DFT results

Q: What does r2SCAN give for glaserite-type K₃TmV₂O₈?
A: The ε_STH − ε_VBM is 1.88 eV and the self-trapping energy EST of a hole is 0.77 eV.